Calculations on In2GaAl3N6 (space group P3m1) with DFT (r2SCAN) yield a directionally averaged hole effective mass (harmonic mean) of 0.619 m_e.
With DFT (PBEsol), we obtain for GeSi4C5 (space group I-4m2) (remark: doubtful) a directionally averaged hole effective mass (harmonic mean) of 0.466 m_e.
With LDA+U, we obtain for TiSiO4 (space group P2) (remark: doubtful) a directionally averaged hole effective mass (harmonic mean) of 2.063 m_e.
With DFT-LDA, we obtain for PbHgSe2 (space group R3m) a directionally averaged hole effective mass (harmonic mean) of 0.124 m_e.
Calculations on Ba3Zr2SnO9 (space group P4/mmm) (at 4 GPa) with MS2 yield a directionally averaged hole effective mass (harmonic mean) of 1.351 m_e.
With rVV10, we obtain for red HgI2 a directionally averaged hole effective mass (harmonic mean) of 0.358 m_e, a G_H of 5.20 GPa, a VRH-averaged elastic modulus E of 14.19 GPa, an elastic constant C11 of 30.81 GPa and an elastic constant C12 of 7.90 GPa. In experiments on it, the shear modulus is 5.85 GPa (tetragonal, 293 K, Hill average of single-crystal elastic constants, ultrasonic pulse). In experiments on HgI2 (phase not stated), the hole mass is 1.025 m_e (in the basal plane, polaron mass, at 5 K or lower, cyclotron resonance).
Calculations on SnGeO4 (space group Pmn2_1) (shear strain of +3.38% between the [001] and [100] directions) with DFT (PBE) (remark: doubtful: the differences between the cells may be largely numerical noise or rounding) yield a directionally averaged hole effective mass (harmonic mean) of 1.551 m_e.
Calculations on KScBr4 (space group Cmmm) (shear strain of +1.5% between the [001] and [100] directions) with DFT (r2SCAN) yield a directionally averaged hole effective mass (harmonic mean) of 2.615 m_e.
Calculations on CdZnTe2 (space group P-4m2) with DFT (r2SCAN) yield a directionally averaged hole effective mass (harmonic mean) of 0.222 m_e.
With vdW-DF-C09, we obtain for Si2GeO6 (space group C2) (+1.6% equibiaxial strain in (001)) a directionally averaged hole effective mass (harmonic mean) of 3.131 m_e.
Calculations on TaN (space group I4_1md) (-2% equibiaxial strain in (001)) with DFT (r2SCAN) yield a directionally averaged hole effective mass (harmonic mean) of 0.171 m_e and an avg. in-plane stress (+ = tension) of -19.09 GPa.
With PBEsol+D3, we obtain for NaLuS2 (space group R-3m) a directionally averaged hole effective mass (harmonic mean) of 0.466 m_e.